Compound & Symmetry & Theory & Bulk elastic modulus [GPa] \\
\hline
AsPSr₂Zn & P2₁/m & DFT-PBEsol & 40 \\
AlKTe₂ & C2/c & DFT-PBEsol & 14 \\
Cd₃Hg₂S₇Zn₂ & R3m & DFT-PBEsol & 64 \\
Al₂AsGa₃InP₃Sb₂ & P1 & PET-OMat-S (machine-learned potential) & 57 \\